the reaction Ru(cymene)(chd)* → Ru(cyclo[C(CH(CH3)2)CHCHC(CH2)CHCH])(chd)* + H* on Ru(0001) precovered with 3.8 NH per nm², 1.59 nm² cell, chd: 1,3-cyclohexadiene, cymene: p-cymene
functional: r2SCAN+rVV10//rev-vdW-DF2
remark: the same calculation in rev-vdW-DF2 missed its lab check on clean surfaces' barriers
intrinsic activation energy of the surface step, from the adsorbed reactant: 0.20 eV